CoFeB (space group #140), disordered solid solution
functional: DFT-r2SCAN
ΔHf: -0.22 eV per atom

MgZnO2 (space group P3m1), N on O's site, site 1a at 0 0 0.61
functional: r2SCAN with HSE06 band edges
full width at half maximum of the emission band at 300 K for hole capture at charge -1: 0.50 eV

MgZn2(AsO4)2 (space group P21/c), interstitial H
functional: DFT-HSE06
(+1/-1) level relative to the valence band maximum: 3.83 eV
(+1/-1) level's depth below the conduction band minimum: 1.06 eV

Cs2CrO4 (space group Pnma), (001) surface, ending in Cs over 2 O, from the bulk band edges
functional: DFT-HSE06
ionization potential: 6.27 eV